compound; symmetry; system; method; remark; result
ScIrCoAl; I-4m2; -; r2SCAN meta-GGA; -; density of states within about 0.4 eV of the Fermi level 0.267 states/eV per atom
Ti3C2N; Immm; -; HSE03; -; density of states within about 0.4 eV of the Fermi level 0.209 states/eV per atom
CoPdNi2N; P4/mmm, No. 123; -; DFT (PBEsol); not the ground state; "density of states within about 0.4 eV of the Fermi level 1.386 states/eV per atom; shear modulus (Hill average) 75.16 GPa; Young's modulus (Hill average) 204.2 GPa; elastic constant C11 370.1 GPa; elastic constant C12 173.1 GPa; elastic constant C13 173.2 GPa"
Nb2Rh4ZnHg; Cmmm, No. 65; -; DFT-LDA; -; density of states within about 0.4 eV of the Fermi level 0.443 states/eV per atom
Co2AlSi3; Pn-3m; -; DFT (PBEsol); -; "density of states within about 0.4 eV of the Fermi level 0.516 states/eV per atom; shear modulus (Hill average) 69.08 GPa; Young's modulus (Hill average) 183.1 GPa; highest zone-centre vibration of the computed cell 396.1 cm⁻¹; energy of mixing from CoSi2 and CoAl2 in the Fm-3m structure -19.71 meV/atom; Poisson's ratio (Hill average) 0.325"
V2Pd8NiRu; C2/m, No. 12; uniaxial strain ε = +1.6% along [010]; r2SCAN meta-GGA; -; "density of states within about 0.4 eV of the Fermi level 1.062 states/eV per atom; energy relative to the unstrained cell 1.887 meV/atom; uniaxial stress, positive in tension 2.644 GPa"
CaIn4Sb2; C2/m, No. 12; -; HSE12; -; density of states within about 0.4 eV of the Fermi level 0.390 states/eV per atom
YTa3Al8; R3m, No. 160; at the lattice parameters of YZr3Al8; DFT-LDA; -; density of states within about 0.4 eV of the Fermi level 0.500 states/eV per atom
Fe2Co; C2/m, No. 12; -; PBEsol+SOC; -; "density of states within about 0.4 eV of the Fermi level 0.708 states/eV per atom; largest spin moment on one atom 2.550 μB; largest orbital moment on one atom, in size 0.072 μB"
Ta3Ga4; Immm; -; GAM; -; density of states within about 0.4 eV of the Fermi level 0.499 states/eV per atom
BaSrPd2Ge6; Amm2, No. 38; -; DFT-LDA; -; "density of states within about 0.4 eV of the Fermi level 0.330 states/eV per atom; energy of mixing from BaPdGe3 and SrPdGe3 in the I4mm structure 2.006 meV/atom"
CaPtGa2Sn; Fmm2, No. 42; -; r2SCAN meta-GGA; -; "density of states within about 0.4 eV of the Fermi level 0.344 states/eV per atom; highest zone-centre vibration of the computed cell 218.1 cm⁻¹"
Nb10CoRh; C2/m, No. 12; (100)-plane biaxial strain: +3%, cell clamped out of plane; HSE06 hybrid DFT; -; "density of states within about 0.4 eV of the Fermi level 0.749 states/eV per atom; energy relative to the unstrained cell 38.27 meV/atom; mean in-plane stress, positive in tension 11.41 GPa"
ScCoIr2B2; Cccm, No. 66; -; LAK; -; density of states within about 0.4 eV of the Fermi level 0.380 states/eV per atom
NbWS4; P2/m; -; r2SCAN meta-GGA; -; density of states within about 0.4 eV of the Fermi level 0.452 states/eV per atom
BaLaZnIn3; P3m1, No. 156; -; HSE12; -; "density of states within about 0.4 eV of the Fermi level 0.237 states/eV per atom; shear modulus (Hill average) 30.44 GPa; Young's modulus (Hill average) 71.88 GPa; highest zone-centre vibration of the computed cell 159.3 cm⁻¹; Poisson's ratio (Hill average) 0.181; longitudinal speed of sound in a polycrystal 3.507 km/s"
TaNb2Au6Ga3; Cmmm; -; DFT-LDA; -; density of states within about 0.4 eV of the Fermi level 0.532 states/eV per atom
Sr3YAl8; P3m1, No. 156; at the lattice parameters of Ca3YAl8; r2SCAN meta-GGA; -; density of states within about 0.4 eV of the Fermi level 0.493 states/eV per atom
Au2InO4; I41/a, No. 88; -; DFT (PBEsol); -; density of states within about 0.4 eV of the Fermi level 0.462 states/eV per atom
ZrMnCo3Cu; R3m; -; AM05; -; "density of states within about 0.4 eV of the Fermi level 1.133 states/eV per atom; spin polarisation near the Fermi level -21.59 %; largest spin moment on one atom 2.389 μB"
VCrB4; Pmmm; -; LDA (VWN); -; "density of states within about 0.4 eV of the Fermi level 0.547 states/eV per atom; spin polarisation near the Fermi level 17.90 %; largest spin moment on one atom 0.777 μB"
Ir4Pt; I4/m; -; MS-PBEl; -; density of states within about 0.4 eV of the Fermi level 1.000 states/eV per atom
La3RhZn2; P4/mmm, No. 123; -; HSE06 hybrid DFT; -; "density of states within about 0.4 eV of the Fermi level 0.709 states/eV per atom; highest zone-centre vibration of the computed cell 131.2 cm⁻¹"
niobium(II) sulfide (NbS); P-6m2, No. 187; -; HSE12s; -; density of states within about 0.4 eV of the Fermi level 0.532 states/eV per atom
Hf2Nb2NiPd; P4mm, No. 99; -; r2SCAN meta-GGA; -; "density of states within about 0.4 eV of the Fermi level 0.766 states/eV per atom; energy of mixing from HfNbPd and HfNbNi in the P4/nmm structure 9.214 meV/atom"
Ta2NbOs3Rh6; C2/m, No. 12; -; LDA (VWN); -; density of states within about 0.4 eV of the Fermi level 0.709 states/eV per atom
VCr3W2; Amm2, No. 38; -; r2SCAN meta-GGA; -; "density of states within about 0.4 eV of the Fermi level 0.509 states/eV per atom; highest zone-centre vibration of the computed cell 366.4 cm⁻¹; energy of mixing from V2W and Cr2W in the I4/mmm structure -42.85 meV/atom"
CrMoAu10; C2/m, No. 12; -; DFT (PBEsol); doubtful; "density of states within about 0.4 eV of the Fermi level 0.588 states/eV per atom; spin polarisation near the Fermi level 15.33 %; largest spin moment on one atom 3.613 μB; energy of mixing from CrAu5 and MoAu5 in the C2/m structure 2.798 meV/atom"
BaMg2AuAg; Fmm2, No. 42; -; LDA (VWN); -; density of states within about 0.4 eV of the Fermi level 0.528 states/eV per atom
Ta3C2S; P63/mmc, No. 194; -; r2SCAN meta-GGA; -; density of states within about 0.4 eV of the Fermi level 0.323 states/eV per atom
Ti2WC2Si; P-6m2, No. 187; -; r2SCAN meta-GGA; -; density of states within about 0.4 eV of the Fermi level 0.371 states/eV per atom
ZrCo2Sn; I4/mmm, No. 139; -; BEEF-vdW; -; "density of states within about 0.4 eV of the Fermi level 0.360 states/eV per atom; spin polarisation near the Fermi level 34.82 %; largest spin moment on one atom 1.104 μB"